We ran PBEsol on Pd5PtTe4 (C2) and found that its bulk elastic modulus is 100 GPa. We ran r2SCAN on TlGaF₄ (I4/mcm, tetragonal) and found that its heat of formation is -2.63 eV atom⁻¹. When a (010) slab of CdBe₂Se₃ (Fdd2, orthorhombic) is calculated with r2SCAN+rVV10, the depth of the conduction band minimum below the vacuum level in semilocal DFT is 3.08 eV and the VBM depth below vacuum (semi-local functional) is 5.98 eV. When BaGeC (Immm, orthorhombic) is calculated with r2SCAN, the calculated energy band gap is 0.00 eV. We ran r2SCAN on Cs₂RbYH₅F (I4mm, tetragonal) and found that its formation energy with respect to competing phases is 48 meV per atom. We ran r2SCAN on ZnPd₃O₆ (Cmmm, orthorhombic) and found that its cell volume per atom is 11.0 Å³ per atom. We ran r2SCAN on aluminum orthovanadate (I4̄3d, cubic) (temperature: 1000, phases: crystal) and found that its AIMD crystal volume at 1000 K is 17.33 Å³ per atom. We ran r2SCAN+rVV10 on CsTiTe₂ (R3̄m, rhombohedral) (no spin) and found that its heat of formation is -0.98 eV atom⁻¹. When a (011̄) slab of alpha-YDS is calculated with r2SCAN, the surface energy per unit area is 1.19 J m-2. When a (411) slab of Hf₄MoGe₃ (I4/mcm, tetragonal) is calculated with r2SCAN, the workfunction is 3.87 eV. When a (010) slab of Hf₃Zr₉O₂₃ (P1, triclinic) is calculated with r2SCAN (remark: may be polar), the surface energy per unit area is 1.44 J m-2. When Nb₁₁ReB₁₂ (Pm, monoclinic) is calculated with r2SCAN, the heat of formation is -0.80 eV atom⁻¹.